DFT results

Within r2SCAN, an aluminum-on-silicon substitution in willemite-II silicon nitride (site fraction 1/12) is found to have a substitutional energy of 1.03 eV.